1. trigonal Ag1 Cu2 (#151): MACE-MPA-0 (machine-learned potential) ΔE<sub>f</sub> 0.10 eV atom⁻¹
2. tetragonal Ir1 Ni4 Sc5 (#123): MACE-MPA-0 (machine-learned potential) cell volume per atom 16.2 Å^3/atom
3. trigonal Cd3 S4 Zn1 (#156): r²SCAN lattice parameter along the a axis 4.061 angstrom, cell parameter along the c axis 26.78 angstrom
4. Ta2NbSb (P42/mmc), Ti substituting for Nb, 1 in 8: PET-OMat-S (machine-learned potential) energy of substitution -0.26 eV
5. tetragonal Hf1 Ru4 Zr5 (110) (#123), 6.9-Å-thick slab: r²SCAN average distance from each atom to its closest neighbor 2.761 angstrom, film thickness measured between the outermost atomic centers 4.666 angstrom, closest atom–atom distance 2.665 angstrom
6. monoclinic Cr1 Cs2 Cu2 Te4 (#12): HSE cell volume per atom 30.6 Å^3/atom
7. SrMg2As2 (P-3m1): HSE lattice parameter along the a axis 4.416 angstrom, cell parameter along the c axis 7.414 angstrom, mass density 3.793 g/cc, average distance from each atom to its closest neighbor 2.782 angstrom, closest atom–atom distance 2.676 angstrom
8. tetragonal Bi2 Br1 Cl1 O8 Sb4 (#139): GGA-PBEsol cell volume per atom 16.3 Å^3/atom
9. monoclinic Nb2 Ni1 S4 Se2 (#12), isolated sheet, 1 layer thick: r²SCAN+D3(BJ) ΔE<sub>f</sub> -0.87 eV atom⁻¹
10. tetragonal O1 Po1 Sr2 (100) (#129), 9.6-Å-thick slab: mTASK (remark: doubtful) computed lowest direct bandgap 3.237 eV
11. tetragonal Al3 Co2 Ru1 (#123): GGA-PBEsol electronic density of states near the Fermi level (within about 0.2 eV) 0.427 states/eV per atom
12. monoclinic Li2 Na2 Np1 O5 (#8): HSE computed band gap E<sub>g</sub> 3.96 eV
13. monoclinic Ag1 Pd4 (#12), In substitutional on Pd (In<sub>Pd</sub>) (next to 4 Ag and 8 Pd), 1 out of 28: GGA-PBEsol (remark: doubtful: it relaxed to a cell whose proportions differ from the given one's by over 8%) energy of substitution -1.77 eV
14. monoclinic Nb1 O12 Ti5 (#12), neutral O vacancy defect (Vac<sub>O</sub>) (site 4 of 5), supercell size: 36 atoms: r²SCAN mean radial shift ⟨Δr⟩ of the defect's first neighbours (negative if inward) 0.343 angstrom, maximum host-atom displacement Δr<sub>max</sub> 0.406 angstrom
15. YbGa (Pm-3m), (110) surface, 10.0 Å film: r²SCAN average distance from each atom to its closest neighbor 3.029 angstrom, film thickness measured between the outermost atomic centers 8.017 angstrom, closest atom–atom distance 3.012 angstrom
16. triclinic Cd4 Ge1 O16 Sn5 (#2), neutral O vacancy defect (Vac<sub>O</sub>) (site 2 of 8), relative to the pure elements, supercell of 52 atoms: r²SCAN+rVV10 (remark: doubtful: it includes the strain energy of another functional's geometry) formation energy 3.92 eV
17. trigonal Al3 Au1 Ge2 Y3 (#157), Sr substitutional on Y (Sr<sub>Y</sub>), 1 out of 9: HSE electronic density of states near the Fermi level (within about 0.4 eV) 0.352 states/eV per atom
18. orthorhombic Cd1 O3 Sn1 (100) (#62), 8.4-Å-thick slab: HSE ionization potential 7.25 eV
19. orthorhombic Cr1 Fe1 Mn1 Ni5 (#71): MEAM (force field) cell volume per atom 11.4 Å^3/atom
20. monoclinic Ga4 Pt2 Y3 (001) (#12), 15.4-Å-thick slab: GGA-PBEsol work function 4.00 eV
21. Ta4Se3S5 (Cm): rev-vdW-DF2 (remark: doubtful: it includes the strain energy of another functional's geometry) ΔE<sub>mix</sub> vs. R-3m TaS<sub>2</sub> and R-3m TaSe<sub>2</sub> 0.310 meV per atom
22. Ag4SnSe5 (I4/m), (001) surface, 8.2 Å film: BEEF-vdW work function 5.21 eV
23. rhombohedral Ba1 Ni1 Pd1 Zn1 (11-20) (#160), 6.5-Å-thick slab: N12 (remark: doubtful: it includes the strain energy of another functional's geometry) surface energy γ 0.91 J m-2
24. monoclinic Al1 Au3 In1 (#11): PET-MAD-S 1.6 (machine-learned potential) cell volume per atom 19.2 Å^3/atom
25. Pd2AuIn (P4/mmm), neutral C interstitial, 32-atom cell: HSE electronic density of states near the Fermi level (within about 0.4 eV) 0.276 states/eV per atom
26. Al2 S3, isolated sheet: GGA-PBEsol electron affinity 3.83 eV
27. PdIn (Pm-3m), Ca substituting for Pd, 1 in 16: r²SCAN+SOC energy of substitution 1.17 eV
28. trigonal Hf3 In3 Rh2 (#157): GGA-PBEsol electronic density of states near the Fermi level (within about 0.4 eV) 0.460 states/eV per atom
29. D011 NiAl<sub>3</sub>, Zn substitutional on Ni (Zn<sub>Ni</sub>), 1 out of 8: r²SCAN lattice parameter along the a axis 6.561 angstrom, unit-cell edge length b 7.389 angstrom, cell parameter along the c axis 4.807 angstrom, doped-site bond distance d<sub>avg</sub>, averaged over the 9 nearest neighbours 2.576 angstrom, change in average atomic volume 1.713 %
30. rhombohedral Nb1 S2 (#166): rev-vdW-DF2 electronic density of states near the Fermi level (within about 0.2 eV) 0.604 states/eV per atom, average electron speed at the Fermi level 4.322 10⁵ m/s
31. tetragonal Nb5 Ta1 W2 (100) (#139), 4.6-Å-thick slab: HSE electronic density of states near the Fermi level (within about 0.2 eV) 1.146 states/eV per atom
32. SiO2 (Ibam), Se substituting for Si (site 1 of 2), 1 in 12: HSE lattice parameter along the a axis 5.123 angstrom, unit-cell edge length b 11.16 angstrom, cell parameter along the c axis 8.650 angstrom, doped-site bond distance d<sub>avg</sub>, averaged over the 4 nearest neighbours 1.824 angstrom, change in average atomic volume 0.955 %